Calculated properties

Formula  System  Method  Remark  Activation barrier from the separately adsorbed reactants [eV]
the reaction Ru(chd)* + O* → Ru* + cyclo[CH(O)CH2CH2CHCHCH]* on Ru(10-15)  chd: 1,3-cyclohexadiene  RPBE//rev-vdW-DF2  the barrier may be too low, as DFT didn't follow the whole path; the barrier may be far too high, as the path may not begin at the reactant's lowest pose; only an estimate, as no saddle converged; the top lies below the separated reactants or products  1.52
surface reaction RhCl₃* + Si* ⟶ RhCl₂* + SiCl* on the Rh(111) slab  -  rev-vdW-DF2  this method missed its lab check; the barrier may be too low, as DFT didn't follow the whole path  0.20
conversion of surface-bound Al(CH₃)₃Cl and MoO₂Cl into surface-bound Al(CH₃)₂Cl and MoO₂(CH₃)Cl on Mo(321)  -  RPBE//rev-vdW-DF2  close to its periodic image, so may depend on the cell's size; the barrier may be far too high, as the path may not begin at the reactant's lowest pose; only an estimate, as no saddle converged  0.34